Simulation summary

[r2SCAN+rVV10] Mo(110), with half a layer of O in threefold hollows (2×1), surface Mo atom (bonded to O and 10 Mo, and to S of the adsorbate; 1.1 Å below the adsorbate-free surface's top heavy atom) beside reacted BuSH (split into C4H9S (on Mo) and H (on Mo)), coverage 0.89 per nm² (remark: other products may be lower): bond length Mo-O = 2.08 Å, shortest bond length Mo-Mo = 2.64 Å, longest bond length Mo-Mo = 3.17 Å, bond length Mo-S (to the adsorbate) = 2.37 Å